monoclinic Hf2OsP2Rh (P21/m), wavelength: 633, thickness: 10
functional: DFT (r2SCAN)
chroma C*: 1
share of sunlight that a flat surface absorbs: 50 %
share of daylight that a film 10 nm thick passes: 20 %
width of the hyperbolic range of photon energy: 0.00 eV

orthorhombic Hf4Ir3Ni (Amm2), wavelength: 633, thickness: 10
functional: DFT (r2SCAN)
chroma C*: 5
share of sunlight that a flat surface absorbs: 45 %
share of daylight that a film 10 nm thick passes: 22 %
width of the hyperbolic range of photon energy: 0.08 eV